When the band of the symmetric N-H stretch of hydrogen-bonded NH2 bonded to Si (one mode per cell) at the reacting site after the step N-H* + SiMe3(NMe2) → N-SiMe3* + HNMe2 on β-Si3N4(10-10) with 4.5 NH2 and 4.5 NH per nm² (1.3 nm² cell) is calculated with PBEsol (remark: not checked against measurements; the product may have lower forms), the infrared intensity (per cell, field normal to the surface) is 2.8 km/mol.
We ran rev-vdW-DF2 on the band of the bend of NH bonded to Hf and N (mixed with the rock of CH3 bonded to N; the higher in wavenumber of 2 such; one mode per cell) at the reacting site after the step O-HfCl3* + Me2NNH2 → O-HfCl2(NHNMe2)* + HCl (earlier: HfCl4 binds at O-H and loses Cl as HCl) on α-cristobalite SiO<sub>2</sub>(101) slab bearing 4.9 single silanols (≡Si-OH) per square nanometer of surface (computational cell 1.6 nm² in area) (remark: not checked against measurements; the product may have lower forms) and found that its infrared intensity (per cell, field normal to the surface) is 1.7 km/mol.
When the band of the antisymmetric Pt-C stretch of CH3 bonded to Pt (mixed with the skeletal bend at CH bonded to two C and Pt; 3 modes per cell) at the reacting site after the step Pt(MeCp)Me3 → C9H15Pt* + H* (Pt(MeCp)Me3 dissociates at a C-H bond of the ring's methyl) on Ru(0001) with 0.25 ML of O in hcp hollows, (2×2) (computational cell 1.0 nm² in area) is calculated with rev-vdW-DF2 (remark: not checked against measurements; the product may have lower forms), the infrared intensity (per cell, field normal to the surface) is 0.5 km/mol.
We ran r2SCAN+rVV10 on the band of the Si-Cl stretch of Cl bonded to Si (one mode per cell) at the reacting site after the step SiMe3Cl → SiMe3* + Cl* on pristine Si(100) in the p(2×2) asymmetric-dimer structure (computational cell 1.2 nm² in area) (remark: not checked against measurements; the product may have lower forms) and found that its infrared intensity (per cell, field normal to the surface) is 13 km/mol.
We ran PBEsol on the band of the torsion of CH3 bonded to N (mixed with the skeletal bend at N bonded to two C and two La; one mode per cell) at the reacting site after the step SiMe3(NMe2) → SiMe3* + NMe2* on bare hexagonal La<sub>2</sub>O<sub>3</sub>(0001) (computational cell 1.2 nm² in area) (remark: not checked against measurements; the product may have lower forms; less sure, as it couples to atoms that were held) and found that its infrared intensity (per cell, field normal to the surface) is 0.1 km/mol.
We ran PBEsol on the band of the rock of CH3 bonded to C (mixed with the twist of CH2 bonded to C and S; rock of CH2 bonded to C and S; one mode per cell) at the reacting site after the step OH* + EtSH → SEt* + H2O on hydroxylated (-111)-oriented monoclinic HfO<sub>2</sub> surface with 2.3 × 10¹⁴ terminal and 2.3 × 10¹⁴ bridging OH per cm² (computational cell 1.3 nm² in area) (remark: not checked against measurements; the product may have lower forms) and found that its infrared intensity (per cell, field normal to the surface) is 0.4 km/mol.
We ran PBEsol on the band of the rock of PH2 bonded to Ge (one mode per cell) at the reacting site after the step PH3(g) → PH2* + H* (at the two atoms of one dimer (bare Ge and bare Ge)) on clean Ge(001)-2×1 (2.6 nm² cell) (remark: not checked against measurements; the product may have lower forms; rough, from few k-points) and found that its infrared intensity (per cell, summed over both in-plane directions) is 130 km/mol.
We ran PBEsol on the band of the bend of CH bonded to two C and two Mo (mixed with the C-C stretch of CH bonded to two C and Mo; the highest in wavenumber of 7 such; one mode per cell) at the reacting site after the step RuCp2 → Ru(C5H5)* + C5H5* on bare Mo(110) (1.1 nm² cell) (remark: not checked against measurements; the product may have lower forms) and found that its infrared intensity (per cell, field normal to the surface) is 0.0 km/mol.
We ran PBEsol on the band of the Ga-O stretch of OH bonded to Ga (mixed with the bend of OH bonded to two Zn; the lower in wavenumber of 2 such; 2 modes per cell) at the reacting site before the step O-H* + WF6 → O-WF5* + HF on OH-terminated amorphous InGaZnO<sub>4</sub> (6.9 OH nm⁻²) (computational cell 1.2 nm² in area) (remark: not checked against measurements; one small patch, and a learned potential made the glass; rough, from few k-points) and found that its infrared intensity (per cell, summed over both in-plane directions) is 43 km/mol.
When the band of the C-H stretch of CH3 bonded to N (the lower in wavenumber of 2 such; 2 modes per cell) at the reacting site after the step SiMe3* → SiMe2* + Me* (earlier: SiMe3(NMe2) dissociates at its bond to NMe2) on clean Ir(111) (computational cell 1.0 nm² in area) is calculated with r2SCAN+rVV10 (remark: not checked against measurements; the product may have lower forms), the infrared intensity (per cell, field normal to the surface) is 1.8 km/mol.
When the band of the symmetric Mo-O stretch of O bonded to Mo (one mode per cell) at the reacting site after the step O-H* + MoO2Cl2 → O-MoO2Cl* + HCl on OH/4H-SiC(0001) (1 ML, Si on-top sites) (computational cell 1.0 nm² in area) is calculated with PBEsol (remark: not checked against measurements; an idealized termination; the product may have lower forms; rough, from few k-points), the infrared intensity (per cell, summed over both in-plane directions) is 640 km/mol.
When the band of the O-H stretch of OH bonded to Al (the lower in wavenumber of 2 such; one mode per cell) at the reacting site before the step O-H* + HfCl4 → O-HfCl3* + HCl on OH-terminated amorphous Al<sub>2</sub>O<sub>3</sub> (7.2 OH nm⁻²) (computational cell 1.1 nm² in area) is calculated with r2SCAN+rVV10 (remark: not checked against measurements; one small patch, and a learned potential made the glass; other bonds also changed, which the equation doesn't show), the infrared intensity (per cell, field normal to the surface) is 27 km/mol.
We ran rev-vdW-DF2 on the band of the S-H stretch of hydrogen-bonded SH2 bonded to Zn (the lower in wavenumber of 2 such; one mode per cell) at the reacting site after the step S-H* + MoO2Cl2 → S-MoO2Cl* + HCl on zinc-blende ZnS(110), with one H2S for each top Zn, a third of them split into SH and H (1.2 nm² cell) (remark: not checked against measurements; the product may have lower forms) and found that its infrared intensity (per cell, field normal to the surface) is 22 km/mol.
We ran r2SCAN+rVV10 on the band of the bend of OH bonded to Al (mixed with the Al-O stretch of OH bonded to Al; 3 modes per cell) at the reacting site before the step O-H* + Hf(NMe2)4 → O-Hf(NMe2)3* + HNMe2 on AlN(10-10), with one OH on each top Al and one H on each top N (0.9 nm² cell) (remark: not checked against measurements) and found that its infrared intensity (per cell, field normal to the surface) is 23 km/mol.